Calculated properties

the reaction CH2NC* → CHNC* + H* on Ru(0001) was studied in r2SCAN+rVV10//rev-vdW-DF2 (remark: not checked against measurements), where its surface reaction energy ΔE, each adsorbate in its own cell equals -0.27 eV. breakdown of CHCO already adsorbed on molybdenum (321) into CH* and CO* was studied in rev-vdW-DF2 (remark: not checked against measurements), where its surface reaction energy ΔE, each adsorbate in its own cell equals -0.01 eV. Within rev-vdW-DF2, the reaction cyclo[CH2CH2CH2CH2CHCH]* → cyclo[CH2CH2CH2CHCHCH]* + H* on Si-terminated C49-TiSi2(021) (axes a < c < b) (remark: not checked against measurements; the surface itself rearranges) is found to have a surface reaction energy ΔE, each adsorbate in its own cell of 0.14 eV. The reaction [C2H3O2]* + Ru(cymene)(chd) → [C2H3O2]Ru(cymene)* + chd (Ru(cymene)(chd) = (1,3-cyclohexadiene)(p-cymene)ruthenium) at a full inhibitor layer of acetic acid (bound by AcOH + OH* → C2H3O2* + H2O; 3.4 per nm²), less one molecule per cell, on amorphous SiO2 with 4.1 OH per nm² (1.45 nm² cell) was studied in optB88-vdW//r2SCAN+rVV10 (remark: not checked against measurements; one patch of a glass that a learned potential made; the slab has a lower form), where its E(separated products) − E(separated reactants) equals 1.33 eV. the reaction MoO(OH)Cl2* + H* → MoOCl2* + H2O* on Mo/N-terminated β-Mo2N(001) was studied in r2SCAN+rVV10//rev-vdW-DF2 (remark: this method puts whole depositions too far uphill), where its surface reaction energy ΔE, each adsorbate in its own cell equals 1.59 eV. the dissociation of adsorbed CNC(CH3)(O)NC into adsorbed CNC(CH3)NC and O on Rh(111) was studied in r2SCAN+rVV10//rev-vdW-DF2 (remark: not checked against measurements; the slab's lower magnetic state isn't used), where its surface reaction energy ΔE, each adsorbate in its own cell equals -1.49 eV. Within r2SCAN+rVV10//rev-vdW-DF2, the reaction SiCl3N(C(CH3)(NCH3))(CH3)* → SiCl2N(C(CH3)(NCH3))(CH3)* + Cl* on Si-terminated MnP-type RhSi(011) (axes b < a < c) (remark: not checked against measurements; a lower, chelated state may have been missed) is found to have a surface reaction energy ΔE, each adsorbate in its own cell of -1.83 eV. The reaction Hf(NMe2)4 → HfC8H24N4(H)* (in which the surface's O-H bond parts, with what it took from the surface in brackets; Hf(NMe2)4 = tetrakis(dimethylamido)hafnium) at a full inhibitor layer of methoxytrimethylsilane (bound by SiMe3(OMe) + H* → SiC3H9* + CH4O; 2.5 per nm²) on amorphous HfO2 surface bearing 6.7 OH groups per nm² (1.19 nm² periodic slab model) was studied in rev-vdW-DF2//r2SCAN+rVV10 (remark: not checked against measurements; a product has no bond to the surface, and might desorb; one patch of a glass that a learned potential made), where its adsorbed-product state energy with respect to the isolated reactants equals -0.58 eV.